YB₁₂H₁₂ (C2/c) by r2SCAN meta-GGA => electron mass within layers 1.0 m_e, electron density of states mass 3.8 m_e, effective density of conduction states at 300 K 1.8e+20 per cm³, distance to the next conduction band of its spin 0.04 eV, hole mass 6.6 m_e, hole mass within layers 4.5 m_e
C₅H₁₃KN₂O₉P₂ (P1̄) by r2SCAN+rVV10 => electron mass within layers 2.0 m_e, electron density of states mass 3.4 m_e, effective density of conduction states at 300 K 1.6e+20 per cm³, distance to the next conduction band 0.62 eV, hole mass 7.3 m_e, hole mass within layers 5.3 m_e
ZrSe₂S (P2₁/m) by r2SCAN+rVV10 => electron mass within layers 0.41 m_e, electron density of states mass 1.0 m_e, effective density of conduction states at 300 K 2.7e+19 per cm³, distance to the next conduction band 0.20 eV, hole mass 0.52 m_e, hole mass within layers 0.37 m_e
B₂TeO₅ (C2/c) by r2SCAN+rVV10 => electron mass within layers 2.9 m_e, electron density of states mass 3.9 m_e, effective density of conduction states at 300 K 1.9e+20 per cm³, distance to the next conduction band 0.00 eV, hole mass 8.8 m_e, hole mass within layers 11 m_e
HoB12H12 (C2/c) by r2SCAN meta-GGA => electron mass within layers 1.4 m_e, electron density of states mass 1.6 m_e, effective density of conduction states at 300 K 5e+19 per cm³, distance to the next conduction band of its spin 0.04 eV, hole mass 5.3 m_e, hole mass within layers 3.6 m_e
InIBr₂ (P1̄) by r2SCAN+rVV10 => electron mass within layers 1.0 m_e, electron density of states mass 0.94 m_e, effective density of conduction states at 300 K 2.3e+19 per cm³, distance to the next conduction band 0.57 eV, hole mass 1.6 m_e, hole mass within layers 2.3 m_e
CrIrBr6 (C2) by r2SCAN+U+rVV10 => electron mass within layers 5.3 m_e, electron density of states mass 3.8 m_e, effective density of conduction states at 300 K 1.9e+20 per cm³, distance to the next conduction band of its spin 0.06 eV, distance to the conduction bottom of the other spin 0.77 eV, hole mass 2.4 m_e
IrAlBr₆ (C2) by r2SCAN+rVV10 => electron mass within layers 3.0 m_e, electron density of states mass 5.9 m_e, effective density of conduction states at 300 K 3.6e+20 per cm³, distance to the next conduction band 0.09 eV, hole mass 2.3 m_e, hole mass within layers 2.5 m_e
C4H12N2O8P2Zn2 (P-1) by r2SCAN+rVV10 => electron mass within layers 0.63 m_e, electron density of states mass 0.83 m_e, effective density of conduction states at 300 K 1.9e+19 per cm³, distance to the next conduction band 1.17 eV, hole mass 23 m_e, hole mass within layers 17 m_e
β-mercury(I) molybdate by r2SCAN+rVV10 => electron mass within layers 1.0 m_e, electron density of states mass 4.8 m_e, effective density of conduction states at 300 K 2.6e+20 per cm³, distance to the next conduction band 0.00 eV, hole mass 0.96 m_e, hole mass within layers 0.91 m_e
C14H13AgBF4N5 (P-1) by r2SCAN+rVV10 => electron mass within layers 9.8 m_e, electron density of states mass 9.4 m_e, effective density of conduction states at 300 K 7.2e+20 per cm³, distance to the next conduction band 0.04 eV, hole mass 22 m_e, hole mass within layers 16 m_e
AuPdF₆ (P2₁/c) by r2SCAN meta-GGA => electron mass within layers 2.7 m_e, electron density of states mass 6.0 m_e, effective density of conduction states at 300 K 3.7e+20 per cm³, distance to the next conduction band of its spin 0.92 eV, hole mass 1.8 m_e, hole mass within layers 1.2 m_e